Calculated properties

crystal  space group  system  functional  remark  result
zinc-blende GaAs  #216  (v$_{As}$–Se$_{As}$) defect complex, spin state with total moment 1 μB for defect charge +1 and 0 μB for defect charge 0  HISS  one charge is never the lowest (negative U); other motions may carry the capture; one vibration describes it poorly; from an extrapolated curve; such barriers missed their lab check, and real ones can be far lower  Marcus electron-capture barrier, q = +1 0.13 eV
wurtzite AlN  #186  Re$_{Al}$, spin state with total moment 1 μB for defect charge +3 and 2 μB for defect charge +2  DD-r2SCAN  such barriers missed their lab check, and real ones can be far lower  nonradiative hole capture barrier in the Marcus approximation, charge state +2 before capture 0.00 eV
monoclinic HfO2  P21/c  Si on Hf's site next to W on Hf's site, net spin 1 μB at charge +1 and 2 μB at charge 0, in a metastable form at charge +1  r2SCAN  the carrier changes its orbital on the way; the host also self-traps holes; such barriers missed their lab check, and real ones can be far lower  nonradiative hole capture barrier in the Marcus approximation, charge state 0 before capture 1.00 eV
theta-Al$_{2}$O$_{3}$  #12  Si$_{Al}$, Al site surrounded by 4 O atoms averaging 1.77 Å away, m$_{tot}$(q = 0) = 1 μB, m$_{tot}$(q = -1) = 0 μB  r2SCAN  one charge is never the lowest (negative U); from an extrapolated curve; such barriers missed their lab check, and real ones can be far lower  Marcus electron-capture barrier, q = 0 0.33 eV; nonradiative hole capture barrier in the Marcus approximation, charge state -1 before capture 2.12 eV
4H-SiC  P63mc  O on C's site next to interstitial H, on the quasi-cubic site of C, net spin 1 μB at charge 0 and 0 μB at charge -1, in a metastable form at charge 0  HISS  one vibration describes it poorly; from an extrapolated curve; such barriers missed their lab check, and real ones can be far lower  Marcus electron-capture barrier, q = 0 0.27 eV; nonradiative hole capture barrier in the Marcus approximation, charge state -1 before capture 0.57 eV
α-GaN  -  (v$_{Ga}$–P$_{N}$) defect complex, spin state with total moment 0 μB for defect charge -1 and 1 μB for defect charge -2  HISS  the same atoms are lower as another defect; a lower electronic state was found; other motions may carry the capture; such barriers missed their lab check, and real ones can be far lower  nonradiative hole capture barrier in the Marcus approximation, charge state -2 before capture 0.34 eV
rutile TiO$_{2}$  #136  Y$_{Ti}$, spin state with total moment 1 μB for defect charge 0 and 0 μB for defect charge -1  HISS  depends on the cell's size; from an extrapolated curve; such barriers missed their lab check, and real ones can be far lower  Marcus electron-capture barrier, q = 0 0.53 eV